bare W(110) surface, FC6H4NH2 adsorbed, 1.13 nm² cell | r²SCAN+rVV10 | change in the cell's dipole moment on adsorption (positive if its positive end points outward): 0.60 e Å | change in work function on adsorption: -0.97 eV | zero-point correction to the adsorption energy: -0.07 eV | harmonic entropy of adsorption (250 °C, 1 bar): -220 J/(mol K)
SiOCH, modeled as methylated amorphous SiO2 with 2.8 Si-CH3 and 1.4 OH per nm², GeH4 adsorbed, 1.45 nm² cell | r²SCAN+rVV10 (remark: one patch of a glass that a learned potential made; the slab may have a lower form) | change in the cell's dipole moment on adsorption (positive if its positive end points outward): -0.06 e Å | zero-point correction to the adsorption energy: 0.03 eV | harmonic entropy of adsorption (250 °C, 1 bar): -108 J/(mol K)
bare Cu(111), bis(diethylamino)silane adsorbed, 1.48 nm² cell | r²SCAN+rVV10 | change in the cell's dipole moment on adsorption (positive if its positive end points outward): 0.94 e Å | change in work function on adsorption: -1.15 eV | zero-point correction to the adsorption energy: -0.03 eV | harmonic entropy of adsorption (250 °C, 1 bar): -230 J/(mol K)
non-crystalline Si3N4 with 4.3 surface NH2 and 4.3 surface NH per square nanometer, PCl3 adsorbed, 1.16 nm² cell | r²SCAN+rVV10 (remark: one patch of a glass that a learned potential made; the adsorbed molecule has a nearly broken bond; the slab has a lower form) | change in the cell's dipole moment on adsorption (positive if its positive end points outward): -0.95 e Å | zero-point correction to the adsorption energy: 0.03 eV | harmonic entropy of adsorption (250 °C, 1 bar): -168 J/(mol K)
amorphous MoO3 with 4.1 OH/nm² (model of the native oxide on Mo), tetraisopropoxohafnium adsorbed, 1.46 nm² cell | r²SCAN+rVV10 (remark: includes a rearrangement of the surface; one patch of a glass that a learned potential made) | change in the cell's dipole moment on adsorption (positive if its positive end points outward): 0.38 e Å | zero-point correction to the adsorption energy: 0.10 eV | harmonic entropy of adsorption (250 °C, 1 bar): -266 J/(mol K)
TiN(111) + 1 ML O (next-layer N sites) + 1/3 ML H (on O), dicarbonyl(cyclopentadienyl)(ethyl)ruthenium adsorbed, 0.93 nm² cell | r²SCAN+rVV10 | change in the cell's dipole moment on adsorption (positive if its positive end points outward): 0.25 e Å | change in work function on adsorption: -0.49 eV | zero-point correction to the adsorption energy: 0.04 eV | harmonic entropy of adsorption (250 °C, 1 bar): -197 J/(mol K)
Si(100)-(2×1), with one H on each dimer atom, (cyclopentadienyl)tris(dimethylamido)hafnium adsorbed, 1.18 nm² cell | r²SCAN+rVV10 | change in the cell's dipole moment on adsorption (positive if its positive end points outward): 0.16 e Å | zero-point correction to the adsorption energy: 0.02 eV | harmonic entropy of adsorption (250 °C, 1 bar): -213 J/(mol K)
bare Mo(110) surface, trichloro(propyl)silane adsorbed, 1.12 nm² cell | r²SCAN+rVV10 | change in the cell's dipole moment on adsorption (positive if its positive end points outward): 0.53 e Å | change in work function on adsorption: -0.87 eV | zero-point correction to the adsorption energy: -0.02 eV | harmonic entropy of adsorption (250 °C, 1 bar): -183 J/(mol K)
bare Ru(0001) surface, bis(cyclopentadienyl)dihydridomolybdenum adsorbed, 1.01 nm² cell | r²SCAN+rVV10 (remark: crowded by its periodic images; the adsorbed molecule has a nearly broken bond) | change in the cell's dipole moment on adsorption (positive if its positive end points outward): 0.88 e Å | change in work function on adsorption: -1.61 eV | zero-point correction to the adsorption energy: -0.17 eV | harmonic entropy of adsorption (250 °C, 1 bar): -194 J/(mol K)
amorphous Al2O3 with 7.2 OH per nm², tetrakis(tert-butoxo)hafnium adsorbed, 2.22 nm² cell | r²SCAN+rVV10 (remark: includes a surface proton's move; one patch of a glass that a learned potential made; the slab has a lower form) | change in the cell's dipole moment on adsorption (positive if its positive end points outward): 0.47 e Å | zero-point correction to the adsorption energy: 0.18 eV | harmonic entropy of adsorption (250 °C, 1 bar): -328 J/(mol K)
amorphous HfO2 with 6.7×10¹⁴ OH/cm², CF3C2H4SH adsorbed, 1.19 nm² cell | r²SCAN+rVV10 (remark: one patch of a glass that a learned potential made) | change in the cell's dipole moment on adsorption (positive if its positive end points outward): 0.16 e Å | zero-point correction to the adsorption energy: 0.05 eV | harmonic entropy of adsorption (250 °C, 1 bar): -203 J/(mol K)